* Hf4AlC2N (10-12) (P6_3/mmc, hexagonal): r²SCAN surface energy 2.1 J/m²
* Ga2S3 (0001) (P-3m1, trigonal): r2SCAN+rVV10 surface energy 0.1 J/m²
* Be26PdSe27 (1 1 0) (F-43m, cubic): r²SCAN surface energy 0.5 J/m²
* HfZn (2 2 1) (Pm-3m, cubic): r²SCAN surface energy 2.1 J/m²
* CaCu3V4O12 (3 2 1) (Im-3, cubic): r²SCAN surface energy 1.1 J/m²
* HfVTc (Imma), (301) surface: r²SCAN surface energy 3.0 J/m²
* AcAu4Zn6 (11-22) (P-6m2, hexagonal): r²SCAN surface energy 1.1 J/m²
* Ho2AuZn16 (01-11) (R3m, rhombohedral): r²SCAN surface energy 1.2 J/m²
* CuScSe2 (1 0 0) (C2/m, monoclinic): r2SCAN+rVV10 surface energy 0.5 J/m²
* Hg2In2Te (R-3m), (01-18) surface: r2SCAN+rVV10 surface energy 0.5 J/m²
* Y2AgZn16 (10-11) (R3m, rhombohedral): r²SCAN surface energy 1.3 J/m²
* Mo2NiB2 (Immm), (010) surface, no spin: r²SCAN surface energy 3.2 J/m²
* La2Zn5Al (1 3 0) (Cmcm, orthorhombic): r2SCAN+rVV10 surface energy 1.3 J/m²
* C6H5N3 (0 1 0) (Pna2_1, orthorhombic): r²SCAN surface energy 0.1 J/m²
* Ca2Ga3 (1 1 0) (Fdd2, orthorhombic): r²SCAN surface energy 0.9 J/m²
* Nb6AlSn (1 1 0) (Pm-3, cubic): r²SCAN surface energy 2.2 J/m²
* Sc7Si2Te2 (0 1 1) (Imm2, orthorhombic): r2SCAN+rVV10 surface energy 1.1 J/m²
* CsAlTe3 (1 3 0) (P2_1/c, monoclinic): r2SCAN+rVV10 surface energy 0.2 J/m²
* La3SnC (1 1 0) (Pm-3m, cubic): r2SCAN+rVV10 (remark: perhaps lowered by a distortion) surface energy 1.0 J/m²
* Nb3Mo3SnSi (2-1-13) (R3, rhombohedral): r²SCAN surface energy 2.5 J/m²
* TiMn8Ni9Al18 (1 0 -1) (C2/m, monoclinic): r²SCAN surface energy 1.9 J/m²
* Zr5InBi3 (11-20) (P6_3/mcm, hexagonal): r²SCAN surface energy 1.1 J/m²
* CeAu2Al2 (P4/nmm), (100) surface: r²SCAN surface energy 1.3 J/m²
* TaTc (1 1 0) (Pm-3m, cubic): r²SCAN surface energy 3.2 J/m²
* In6Se7 (1 0 2) (P2_1/m, monoclinic): r2SCAN+rVV10 surface energy 0.4 J/m²
* SrCa3Ni4(SO4)8 (1 0 0) (C2, monoclinic): PBEsol surface energy 0.4 J/m²
* La5B4N9 (1 2 0) (Pbcm, orthorhombic): r²SCAN surface energy 1.3 J/m²
* In2GeS (1 0 2) (I-42d, tetragonal): r2SCAN+rVV10 surface energy 0.7 J/m²
* AgZn2GaO4 (Pmn21), (230) surface: r²SCAN surface energy 0.9 J/m²
* Ag2SnSeS2 (0 1 1) (Imm2, orthorhombic): r2SCAN+rVV10 surface energy 0.4 J/m²
* NiZnGa (P42/mmc), (112) surface, no spin: r²SCAN surface energy 1.4 J/m²
* antiperovskite Lu3InN (2 1 0) (Pm-3m, cubic): r²SCAN surface energy 1.6 J/m²